formula & symmetry & functional & result \\
\hline
Ca16Si17N34 & F-43m & hybrid DFT (HSE06) & maximum absolute local magnetic moment on N (atomic-sphere integration) 0.20 μB \\
KMgMnBr6 & P-31c & hybrid DFT (HSE06) & maximum absolute local magnetic moment on Mn (atomic-sphere integration) 4.19 μB \\